Computed values

According to r2SCAN+rVV10, SSc₄SeTe₄ in R3m, No. 160 has a D_calc of 4.881 g cm⁻³, a nearest-neighbor distance averaged over all atoms of 2.793 angstrom, a lattice parameter a of 3.994 angstrom, a unit-cell edge length c of 59.20 angstrom and a ⟨d⟩ from the Sc site to its 6 NNs of 2.840 angstrom.

According to DFT (PBEsol), MnFeCo3Ni3 in Cmmm has a D_calc of 9.101 g cm⁻³, a nearest-neighbor distance averaged over all atoms of 2.452 angstrom, a lattice parameter a of 6.955 angstrom, a cell parameter along the b axis of 7.010 angstrom and a unit-cell edge length c of 6.941 angstrom.